First-principles data

[HSE06-D3(BJ)//r2SCAN+rVV10] (10-14) surface of CoCl2, reaction Co(THF)* + 2 Cl* → Co vacancy + CoCl2(THF)(g) at a top Co atom (originally bonded to 5 Cl), 1.49 nm² surface cell (remark: not checked against measurements): E_des(etch product) = 2.96 eV
[DFT (r2SCAN)] amorphous In-Ga mixed oxide with a molar In-to-Ga ratio of 3:1, O atom (bonded to 2 In and 1 Ga; 2.80 Å from the defect) at an O vacancy holding two H (charge 0; as two H on metals; the missing O was bonded to 1 In and 2 Ga; nearest metals Ga at 1.8 Å, In at 2.2 Å, Ga at 2.5 Å, Ga at 2.9 Å and Ga at 3.5 Å) (remark: such values missed their lab check; a learned potential made the glass): C_Q (e²qQ/h) of ¹⁷O = 4.44 MHz, electric-field-gradient (EFG) asymmetry η = 0.31
[transition-state theory on rev-vdW-DF2//r2SCAN+rVV10] bare W(110), reaction Mo(CO)6 → Mo(CO)5* + CO* at a full inhibitor layer of pyridine (bound by pyridine → C5H4N* + ½ H2; 4.7 per nm²), less one molecule per cell,, 1.48 nm² cell, gas at 10 Pa (remark: not checked against measurements; from a constrained structure, not a true saddle; other bonds change too; the inhibitors move aside, over an unknown barrier; the top may be a constrained point on the way into the layer; with estimated vibrations): Ea(from adsorbed state, 250 °C) in the Arrhenius rate law = 0.57 eV, log10 of the first-order rate constant for reaction of the adsorbed species, in s⁻¹, at 250 °C = 4.5, common logarithm of the rate coefficient for the reverse process (per second) at 250 °C = -4.1, log10 of the probability of reaction per gas-surface collision at 250 °C = -6.1
[DFT (r2SCAN)] Ir (iridium) in Fm-3m, No. 225, interstitial F (F_{i}) diffusion (remark: not checked against measurements): migration barrier for 3D diffusion without ZPE correction = 1.58 eV, Em (3D diffusion, with ZPE) = 1.55 eV
[r2SCAN+rVV10 on rescaled rev-vdW-DF2 geometries] hydrogen interstitial in the subsurface region of NiSi2(111) (Si-terminated), H in its lowest-energy position at 2.58–5.16 Å depth, 2.0 atoms nm⁻² (remark: the same calculation in rev-vdW-DF2 missed its lab check on pure metals): ΔE_abs for ½ H2(g) → H(abs) (exothermic negative) = 1.76 eV, relative energy (on-surface hydrogen taken as zero) = 2.19 eV
[hybrid DFT (HSE06)] oxygen vacancy with incorporated fluorine near the interface between amorphous HfO2 and the amorphous In3GaZn2O8 beneath it, z = 0.8 Å into amorphous HfO2, with z = 0 at interface 1 (remark: one site in one model; the defect moves or rebonds away from this site; a lower structure may be missing; not checked against measurements): energy released on binding a free F atom, with the Fermi level at the valence-band maximum of amorphous In3GaZn2O8 = 2.24 eV, energy gain on capture of a free F atom (positive if bound), Fermi level at the centre of the a-In3GaZn2O8 gap = 3.37 eV, energy required to remove the F atom to a free atom, with the Fermi level at the CBM of amorphous In3GaZn2O8 = 4.51 eV
[PBE0-D3(BJ)//ωB97X-D3(BJ)] the gas-phase dissociative electron attachment e⁻ + BMe(OEt) → B(OEt)⁻ (as loosely held pieces) + CH3 (remark: not checked against measurements): thermochemical threshold at 0 K = 1.77 eV
[hybrid DFT (HSE06)] sinoite (disilicon dinitride oxide), Sn_{Si} center, lowest formation energy configuration for each q (remark: not checked against measurements): formation energy relative to the unstrained crystal at -1.5% hydrostatic volume strain, defect charge 0 = 143 meV, formation energy relative to the unstrained crystal at +1.5% hydrostatic volume strain, defect charge 0 = -162 meV, change in defect formation energy at -2% biaxial strain in the (001) plane for charge state 0 = 272 meV, change in defect formation energy at +2% biaxial strain in the (001) plane for charge state 0 = -423 meV, change in defect formation energy at -1% strain under uniaxial stress along [100], charge state 0 = 74 meV, change in defect formation energy at +1% strain under uniaxial stress along [100], charge state 0 = -84 meV
[ωB97X-D3(BJ)] vapor-phase ligand metathesis of NbCl5 with AlH3 giving NbHCl4 and AlH2Cl: Nb–Cl bond distance (reacting bond, first reactant) = 2.30 Å, first-reactant Mayer bond order for the Nb–Cl bond that undergoes reaction = 1.13, Hirshfeld charge of Nb in the first reactant = 0.74 e, internuclear distance of the reacting Al–H bond in the second reactant = 1.59 Å, Mayer bond order in reactant 2 of the Al–H bond involved in the reaction = 0.95, net atomic charge of Al in the second reactant from Hirshfeld analysis = 0.49 e
[scalar-relativistic r2SCAN] two-atom system of uncharged Be and Au in free space, most stable electronic state found: HOMO eigenvalue at an interatomic distance of 0.45 Å = -4.00 eV, HOMO eigenvalue at an interatomic distance of 0.5 Å = -3.98 eV, HOMO eigenvalue at an interatomic distance of 0.6 Å = -4.00 eV, HOMO eigenvalue at an interatomic distance of 0.7 Å = -3.99 eV, HOMO eigenvalue at an interatomic distance of 0.8 Å = -3.64 eV, HOMO eigenvalue at an interatomic distance of 0.9 Å = -4.04 eV
[RPBE//rev-vdW-DF2] the reaction MoCp2* + O* → Mo(cyclo[CCHCHCHCH])(Cp)* + OH* on Mo(110) (remark: this method puts whole depositions too far uphill): energy of reaction with all species adsorbed separately = 0.44 eV
[r2SCAN+rVV10//rev-vdW-DF2] Si2 adsorbed on Al/Co-terminated CoAl(110) (remark: the same calculation in rev-vdW-DF2 missed its lab check; the slab's lower magnetic state isn't used): energy of formation from SiH4(g) and H2(g) = -1.42 eV
[DFT (r2SCAN)] near-interface N dangling bond back-bonded to three Ga atoms in Si3N4/GaN(1-100), 1.0 Å into the GaN from interface 2, total charge 0, reaction: N• + H2 → N-H + H (remark: one path at one site in one model; not checked against measurements): energy of the reaction-path end point relative to the neutral dangling bond and H2 at infinite separation = 0.01 eV, E(separated products) − E(separated reactants) = 0.07 eV
[DFT (r2SCAN)] a-In–Ga–Zn–O with cation ratio In:Ga:Zn = 2:2:1, O atom (bonded to 3 Ga; 3.83 Å from the defect) at interstitial H (charge -1; as a hydroxyl; nearest metals Zn at 2.3 Å, Ga at 2.4 Å, Ga at 2.4 Å, In at 2.8 Å and In at 2.9 Å) (remark: such values missed their lab check; a learned potential made the glass; it may ionize in a larger cell; metals trap two of the electrons, and in HSE06 such forms are almost never as stable as charge +1): C_Q (e²qQ/h) of ¹⁷O = 4.69 MHz, electric-field-gradient (EFG) asymmetry η = 0.74
[ωB97M-V/SMD//B3LYP-D4] the second transition state in the aqueous cleavage of the Si-O bond of Si(OSiH3)3-OH (a cluster model of SiO2) by HF, 3 further explicit waters, etchant at 1 mol/L, associative path; at this point: 2 H transfers: Wiberg bond order between the central Si and the leaving O = 0.52, IAO partial charge of the central Si = 1.89 e, leaving-oxygen IAO charge = -0.83 e
[DD-r2SCAN] zinc blende SiGe in F-43m, No. 216, F_{i}–V_{Ge}, ordered alloy, ground-state structure in each charge state (remark: the spin is unsure; not checked against measurements): relaxation volume in charge state -1 with the Fermi level at the valence band maximum = -2.0 Å³, relaxation volume for q = -1, EF at the CBM = 0.6 Å³, (dE_f/dε_∥)_min over orientations, (001) biaxial strain, tension positive, q = -1, EF = E_VBM = 9 meV/%, maximum dE_f/dε over defect orientations for biaxial tensile strain in the (001) plane, q = -1, EF at the VBM = 17 meV/%, strain derivative of the defect formation energy for uniaxial stress along [110] (tensile strain positive), charge state -1, EF at the VBM, minimum over defect orientations = -31 meV/%, max. dE_f/dε over orientations (uniaxial stress ∥ [110], tensile ε > 0, q = -1, EF = E_VBM) = 43 meV/%
[LAK ΔSCF on r2SCAN geometries] amorphous In-Ga mixed oxide with a molar In-to-Ga ratio of 1:1, O atom (neighbours Ga at 1.85 Å (which has 6 O), Ga at 1.96 Å (5 O), In at 2.01 Å (5 O); 2.88 Å from the defect) at an O vacancy holding one H (charge -1; as H on metal; the missing O was bonded to 1 In and 2 Ga; nearest metals Ga at 1.9 Å, Ga at 2.1 Å, In at 2.2 Å, In at 3.5 Å and Ga at 3.7 Å) (remark: not checked against measurements; a learned potential made the glass; metals trap two of the electrons, and in HSE06 such forms are almost never as stable as charge +1; without the cell's charged background, about 0.2 eV higher per unit of positive charge): EB(O 1s) − ⟨EB(O 1s, defect-free film)⟩ = -0.36 eV
[RPBE on r2SCAN geometries] MoSi2 in I4/mmm, Ru migration by the vacancy mechanism, on Mo's site, paired with a vacancy of Mo (remark: not checked against measurements; an upper bound; activation energies built on it missed their lab check): activation energy for migration within the (001) plane = 5.82 eV, upper-bound activation energy for migration in three dimensions = 7.64 eV, peak energy of the highest impurity–vacancy exchange step, measured from the most strongly bound impurity–vacancy pair = 4.71 eV
[RPBE//rev-vdW-DF2] SiH on Rh(211) with 20.6 preadsorbed Si atoms per nm², surface cell area 1.07 nm² (remark: the same calculation in rev-vdW-DF2 missed its lab check on clean surfaces; the surface itself rearranges; the layer rearranges into a lower form than its reference; the layer has a lower arrangement that the search missed): energy of formation from SiH4(g) and H2(g) = -0.24 eV, ΔE_ads relative to the clean surface (positive = weaker adsorption) = 1.94 eV
[scalar-relativistic CCSD(T)] an isolated pair of neutral Ge and Br atoms, lowest electronic state found, relative to the separate atoms (remark: not checked against measurements): two-body interaction energy at 1.1 Å separation = 80.99 eV, two-body interaction energy at 1.2 Å separation = 52.72 eV, two-body interaction energy at 1.3 Å separation = 33.84 eV, two-body interaction energy at 1.4 Å separation = 21.06 eV, two-body interaction energy at 1.5 Å separation = 12.40 eV, two-body interaction energy at 1.6 Å separation = 6.581 eV
[rev-vdW-DF2] (111) face of bare gold, ordered monolayer of the thiol C2H6S (R-SH → RS* + ½ H2, R = ethyl), packing density 5.49 molecules/nm², 2 per supercell (remark: not checked against measurements; without the herringbone reconstruction): substrate workfunction (WF) before SAM deposition = 5.48 eV
[LAK ΔSCF on r2SCAN geometries] TaN(001)/a-HfO2/TaN(001) MIM structure, O atom (bonded to 4 Hf at 2.14 to 2.81 Å and 1 Ta at 2.16 Å; 2.0 Å into the amorphous HfO2 from the electrode's outer plane) in a stack (remark: atoms' shifts narrowly missed their lab check; one small model of the interface; the shift's zero is unsure by a few tenths of an eV): ΔBE(O 1s) vs. the mean in amorphous HfO2 at 3–5.5 Å from the metal = -0.41 eV
[ωB97M-V//ωB97X-D3(BJ)] the gas-phase dissociative electron attachment e⁻ + CoCp(N2) → Co(N2) + Cp⁻ (remark: not checked against measurements; a ground state's spin is unsure; spin-contaminated): thermochemical threshold at 0 K = 1.90 eV
[r2SCAN with HSE06 band edges] HfSiO4 (hafnium orthosilicate) in I41/amd, No. 141, Ru_{Hf} center (remark: less sure for a partly filled d or f shell; the host's gap may be too narrow): (2+/+) defect level above the top of the valence band = 0.71 eV, (2+/+) defect level below the bottom of the conduction band = 6.54 eV, (+/0) defect level above the top of the valence band = 1.74 eV, (+/0) defect level below the bottom of the conduction band = 5.50 eV, (0/−) defect level above the top of the valence band = 2.95 eV, (0/−) defect level below the bottom of the conduction band = 4.30 eV
[r2SCAN on HSE06 geometries] HfZrO4 (hafnium zirconate) in Pc, No. 7, La_{Zr} center, polar orthorhombic phase, Hf and Zr in alternate (001) planes, charge +1, spin 1, about C1 symmetry (remark: a lower, rearranged state exists; the defect's images may have set the spin's place): spin population summed over all Hf atoms = -0.02 electrons, spin population summed over all La atoms = 0.04 electrons, spin population summed over all O atoms = 2.02 electrons, spin population summed over all Zr atoms = -0.05 electrons
[PBE0-D3(BJ)] gaseous Hf(OSiMe3)4: Hf-O bond distance, center to ligand = 1.929 Å, IAO charge on the central Hf = 1.63 e, Bader partial charge on the Hf centre = 2.70 e
[DFT (r2SCAN)] a-In–Ga–Zn–O with cation ratio In:Ga:Zn = 1:3:2, O atom (bonded to 1 In and 3 Zn; 3.31 Å from the defect) at an O vacancy holding one H (charge -1; as H on metal; the missing O was bonded to 2 In, 1 Ga and 1 Zn; nearest metals Ga at 1.8 Å, In at 1.9 Å, Zn at 2.6 Å, In at 3.0 Å and Ga at 3.6 Å) (remark: not checked against measurements; a learned potential made the glass; it may ionize in a larger cell; metals trap two of the electrons, and in HSE06 such forms are almost never as stable as charge +1; without the cell's charged background, about 0.2 eV higher per unit of positive charge; with the core hole its sign may differ): initial-state contribution to the O 1s binding energy shift from the average over O atoms in the defect-free film = -0.13 eV, initial-state ΔBE(O 1s) vs. the same atom without the defect = 0.36 eV
[rev-vdW-DF2//r2SCAN+rVV10] fluorinated bixbyite In2O3(111), with 3.4 F per nm², reaction In(hfac)3* → In vacancy + In(hfac)3(g) at a top In atom (originally bonded to 3 O and 3 F), 1.78 nm² cell (remark: not checked against measurements; a state may be metastable): E_des(etch product) = 2.13 eV
[CCSD(T)//ωB97X-D3(BJ)] gas-phase dissociative ionization e⁻ + HfMe4 → HfMe3 + CH3⁺ + 2 e⁻ (remark: not checked against measurements): thermochemical threshold at 0 K = 13.31 eV
[ωB97M-V//ωB97X-D3(BJ)] the gas-phase dissociation CF3CH2⁻ → CH2=CF2 + F⁻, parent molecule: 2,2,2-trifluoroethyl radical (remark: not checked against measurements): dissociation energy at 0 K = 0.78 eV
[r2SCAN+rVV10] amorphous SiO2 with 4.1 OH per nm², reaction O-H* + (O)2GaEt* → (O)3Ga* + C2H6 (later ligand exchange; following O-H* + GaEt3 → O-GaEt2* + C2H6 and then O-H* + O-GaEt2* → (O)2GaEt* + C2H6; the grafted Ga is bonded to two O of the surface), 1.45 nm² cell (remark: one patch of a glass that a learned potential made): d(H–C) at the TS (bond formed) = 1.39 Å, d(Ga–O) at the TS (bond formed) = 2.05 Å, TS bond length of the O–H bond that is cleaved = 1.29 Å, TS bond length of the Ga–C bond that is cleaved = 2.10 Å, lower limit of the transition-state imaginary frequency = 1325 cm-1
[DFT (r2SCAN)] an N dangling bond (backed by two Si and one Al) near the interface of Si3N4 on the polar faces of Al0.25Ga0.75N, 1.1 Å into the amorphous Si3N4 from interface 1, the metal face, (0001), of Al0.25Ga0.75N against Si3N4 (remark: one site in one model; shallow levels aren't counted; the carrier is trapped on other atoms nearby): stable charge state q at EF = EV (Al0.25Ga0.75N) = 0.00 e, stable charge state for the Fermi level at the Al0.25Ga0.75N conduction band minimum = -1 e